(11-26) twin boundary in TaN with the WC structure
functional: r2SCAN
radius of the largest interstitial hole, to the nearest nucleus: 2.05 Å

NbPt3 [P21/m], r2SCAN structure, axes a < b < c
functional: HSE06 + Boltzmann transport with a constant mean free path
remark: the same calculation in r2SCAN missed its lab check; the mean Hall coefficient's sign depends on the scattering that is assumed; so anisotropic that a polycrystal's value can lie far from the mean
ordinary R_H at 295 K (low-field limit, directional average, negative if electron-like): -4.45 ×10⁻¹⁰ m³/C

surface-hydroxylated (0001) α-Al2O3 (areal density of bridging OH = 15.3 nm⁻²), N atom (in C3H8HfN; bonded to 2 C and Hf) of the adsorbed product of the step O-H* + (O)2Hf(NEtMe)2* → (O)3Hf(NEtMe)* + HNEtMe (earlier: Hf(NEtMe)4 binds at O-H and loses NEtMe as HNEtMe, then the grafted group loses NEtMe as HNEtMe to another O-H), surface coverage 0.73 nm⁻²
functional: r²SCAN on r²SCAN+rVV10 geometries
remark: the product may have lower forms
Bader charge on N in the ground state: -1.34 e
Q_Bader of N (final state, incl. core-hole charge): -1.22 e
extra electrons in the adsorbate's Bader volumes with the core hole relative to the ground state (overestimate of charge transfer): 0.23

amorphous InGaZnO4 (cooled at 270 K/ps), O atom (of a hydroxyl; neighbours Ga at 1.86 Å (which has 4 O), In at 2.20 Å (5 O); H at 0.967 Å; 0.97 Å from the defect) at interstitial H (charge -1; as a hydroxyl; nearest metals Ga at 2.5 Å, In at 2.7 Å, Zn at 3.0 Å, In at 3.4 Å and In at 3.5 Å)
functional: HSE06 on r²SCAN geometries
remark: such values missed their lab check; a learned potential made the glass; it may ionize in a larger cell; metals trap two of the electrons, and in HSE06 such forms are almost never as stable as charge +1; the sign means little, as η is near 1
NQCC C_Q for ¹⁷O: 7.20 MHz
EFG asymmetry parameter η: 0.93

twofold-coordinated N with a dangling bond (bonded to two Si) near the Si3N4/Si(001) interface, 0.4 Å from interface 1 on the amorphous Si3N4 side
functional: TASK
remark: one site in one model; shallow levels aren't counted; the defect moves or rebonds away from this site
stable charge state q for E_F = E_V (Si): 1 e
thermodynamically stable charge state for E_F at the Si CBM: -1 e

lithium ad-atom on a single freestanding sheet of 2H-phase WS2
functional: dielectric-dependent range-separated hybrid r²SCAN
stable defect charge q (E_F = midgap): 1 e
most positive thermodynamically stable charge: 1 e
lowest thermodynamically stable charge state: 0.00 e

the first intermediate in the aqueous cleavage of the Si-O bond of SiF3-OAs(OH)2 (a cluster model of arsenic-doped oxide) by HF, 3 further explicit waters, etchant at 1 mol/L, associative path; at this point: adduct
functional: ωB97M-V/SMD//B3LYP-D4
Si(central)–O(leaving) Wiberg index: 0.70
charge of the central Si in Knizia's intrinsic atomic orbital scheme: 2.03 e
partial charge on the leaving oxygen from intrinsic atomic orbital analysis: -0.96 e

argutite (GeO2), Ti_{Ge}, total spin moment of 0 μB in the 0 charge state and 1 μB in the -1 charge state
functional: HISS
remark: such values missed their lab check
emission linewidth at 0 K for hole capture by the -1 charge state: 0.64 eV

HN(CH3)2 on Si-terminated tetragonal WSi2(112)
functional: rev-vdW-DF2
d(N_ads–Si_surf), shortest: 2.00 Å
C–N bond length in the adsorbate: 1.49 Å

gas-phase dissociative ionization e⁻ + Te(NMe2)2 → Te(NMe2)⁺ + NMe2 + 2 e⁻
functional: CCSD(T)//ωB97X-D3(BJ)
remark: not checked against measurements
E_th (thermochemical, 0 K): 9.19 eV

C [Fd-3m], As_{i}, +2 charge state with 1 unpaired e⁻, excluding scattering by free carriers
functional: HSE06 (partly with r²SCAN force constants) + T-matrix and Boltzmann transport
remark: the same calculation in r2SCAN missed its lab check on dopants that give free carriers; leaves out scattering by the defect's spin or reorientation; rough, as it's largely extrapolated to long waves; from a small supercell, whose images affect the defect strongly
k_L (300 K, defect conc. 1e21 cm⁻³): 128 W/(m K)

O2 on the bare platinum (111) surface, not dissociated, surface concentration 0.94E14 cm-2
functional: rev-vdW-DF2
remark: the same calculation in r2SCAN+rVV10 missed its lab check
adsorption energy (negative if bound): -0.80 eV

Ge + Pt system (two neutral atoms in free space), lowest state found, referenced to the free atoms
functional: scalar-relativistic Hartree-Fock
remark: not checked against measurements
interaction energy ΔE_int at 0.35 Å: 8601.7 eV
interaction energy ΔE_int at 0.4 Å: 5884.1 eV
interaction energy ΔE_int at 0.45 Å: 4154.0 eV
interaction energy ΔE_int at 0.5 Å: 2979.2 eV
interaction energy ΔE_int at 0.6 Å: 1557.1 eV
interaction energy ΔE_int at 0.7 Å: 864.7 eV

adsorbed N2 on Al/Sc-terminated Al3Sc(111)
functional: detailed balance with unit sticking on rev-vdW-DF2
remark: this method missed its lab check on binding energies
log10 of the rate constant for desorption in s⁻¹ at 200 °C: 7.7
log10 of the rate constant for desorption in s⁻¹ at 300 °C: 9.3
log10 of the rate constant for desorption in s⁻¹ at 400 °C: 10.4

Ge, nearest-neighbor F_{i}–As_{Ge} pair, at the measured lattice, charge 0, atom: Ge with 1 F at 2.02 Å, 3 Ge at 2.45 Å and 1 As at 2.67 Å, 2.0 Å from the defect
functional: PBEsol ΔSCF on r²SCAN geometries
remark: such values missed their lab check; one k-point can split like atoms by about 0.3 eV
Ge 2p core-level shift relative to the perfect crystal: 0.21 eV

gas-phase negative ion formation via e⁻ + RuO2Br2 → RuO2Br + Br⁻
functional: CCSD(T)//ωB97X-D3(BJ)
remark: not checked against measurements; some of this molecule's thresholds have a large triples correction
E_th (thermochemical, 0 K): -1.35 eV

NiSi2 [Fm-3m], Ru_{Ni}
functional: RPBE
remark: not checked against measurements
defect relaxation volume: 2.8 Å3
slope of the defect formation energy versus biaxial strain in the (001) plane (tensile positive): -14 meV/%
strain derivative of the defect formation energy under uniaxial tension along [100]: -4 meV/%

pristine (001) facet of C54-type TiSi2, surface Ti atom (bonded to 6 Si, and to 5 C of the adsorbate; 0.5 Å above the adsorbate-free surface's top heavy atom) beside intact adsorbed Pt(MeCp)Me3, surface coverage 0.64 nm⁻²
functional: PBEsol ΔSCF on r²SCAN+rVV10 geometries
remark: its lab check passed, but had no case like this; the thin slab distorts; the surface is metastable, as it has a lower form; partly dissociated, with a bond stretched by over 18%; its calibration, in a metal, may not carry over; at best metastable, as a reacted form is lower
Ti 2p3/2 binding energy (referenced to the Fermi level, calibrated to one measured line): 454.25 eV

clean Si(001)-2×1 with rebonded SB steps, reaction SiH4(g) → SiH3* + H* (dissociative adsorption) at the two atoms of the upper terrace's last dimer (bare Si and bare Si), 4.73 nm² cell
functional: rev-vdW-DF2//r²SCAN+rVV10
remark: r2SCAN+rVV10 missed its lab check on barriers; the steps were kept buckled, though a level form with spins is lower in some methods
E_a from the adsorbed state: 0.43 eV
ΔE‡ measured from the infinitely separated reactants: 0.02 eV
E_a,rev: 1.94 eV
overall reaction barrier, maximum energy rise from any state to a subsequent state: 0.43 eV

freestanding (100)-oriented rutile SnO2 (P42/mnm) film 6 cation layers thick, 2×1 surface unit cell, area 30 Å², NH3 adsorbed on both sides, 1 on each
functional: one-shot HSE06 on r²SCAN+rVV10 orbitals and geometries
remark: this method missed its lab check; sensitive to the arrangement of H; the k-mesh can miss a band edge
bulk-referenced ionization potential (average of the two surfaces): 7.16 eV

Mg + Sn system (two neutral atoms in free space), lowest state found, referenced to the free atoms
functional: scalar-relativistic LDA
remark: not checked against measurements
interaction energy ΔE_int at 1.1 Å: 65.96 eV
interaction energy ΔE_int at 1.2 Å: 43.71 eV
interaction energy ΔE_int at 1.3 Å: 29.74 eV
interaction energy ΔE_int at 1.4 Å: 20.52 eV
interaction energy ΔE_int at 1.5 Å: 14.24 eV
interaction energy ΔE_int at 1.6 Å: 9.805 eV

gas-phase ion-pair formation e⁻ + SnH2(py) → SnH(py)⁺ + H⁻ + e⁻, py: pyridine
functional: CCSD(T)//ωB97X-D3(BJ)
remark: not checked against measurements
E_th (thermochemical, 0 K): 7.67 eV

gaseous SiCl3, name: silicon trichloride
functional: ωB97X-D3(BJ)
center-to-ligand Si-Cl separation: 2.039 Å
∠Cl–Si–Cl: 109 °

a-C:H with 36 at.% H (modeled as C96H54), reaction C=C + H2O → C(OH)-CH of one molecule with one C=C bond, at one 1.33 Å bond picked as typical, with the attacked C bonded to 3 C, and the double bond's other C to 3 C at angles of 108° and 125° to the bond, in the product
functional: r²SCAN+rVV10
remark: the glass is a bond-switching model
distance from the attacked C to the double bond's other C: 1.53 Å
distance of the molecule's oxygen atom from the attacked carbon atom: 1.45 Å
distance between the attacking molecule's oxygen and the transferring hydrogen: 2.11 Å
distance from the double bond's other C to the transferred H: 1.07 Å